According to GGA-PBE, trigonal TaV2MoCN3 (P3m1, trigonal) ((0001) plane strained biaxially by +2.4%) has a cell length a of 2.917 Å, a c-axis length of 10.98 Å, a calculated density of 8.878 g/cm³, a nearest-neighbor distance averaged over all atoms of 2.145 Å, a minimum first-shell distance around Mo of 2.187 Å and a d_max from Mo to its first coordination shell of 2.219 Å. According to GGA-PBE, cubic PbHfO3 (Pm-3m) has a calculated density of 9.961 g/cm³, a nearest-neighbor distance averaged over all atoms of 2.256 Å, a cell length a of 4.166 Å and an average nearest-neighbor distance at the 6-coordinate Hf site of 2.083 Å. According to r²SCAN, tetragonal Mg14CuFeO16 (P4/mmm, tetragonal) (remark: doubtful) has an electron spin polarization in an energy window around E_F of -97.59 %. At the GGA-PBE level, Al2NP (P3m1) (remark: without LO-TO splitting) shows a maximum zone-center phonon frequency (no LO-TO splitting) of 632 cm^-1. According to GGA-PBEsol, monoclinic ordered Mg0.125Zn0.875O (C2/m, monoclinic) ((001) plane strained biaxially by -1%) has a theoretical VBM–CBM gap of 1.10 eV. At the MS2 level, rhombohedral Fe3Co3Si2 (R3m, rhombohedral) ((0001) plane strained biaxially by +1%) shows a D(E) averaged from about 0.2 eV below to about 0.2 eV above E_F of 0.208 states/eV per atom, an electron spin polarization in an energy window around E_F of 81.86 % and a maximum local spin moment of 2.858 Bohr magnetons. According to GGA-PBE, orthorhombic PtCoSi2 (Pmc21, orthorhombic) has a formation energy of -0.64 eV atom⁻¹. According to GGA-PBE, Ag3Cu3AlSn (Pm) has a D(E) averaged from about 0.2 eV below to about 0.2 eV above E_F of 0.289 states/eV per atom.